First-principles data

Compound, Symmetry, Functional, Result
SrBaS2, R-3m, HSE06, enthalpy of formation -2.3 eV atom⁻¹
rubidium hexafluoroplumbate(IV), P-3m1, r²SCAN+rVV10, lowest zone-centre optical mode frequency 53 cm-1; highest phonon frequency at Γ with the non-analytical term correction 525 cm-1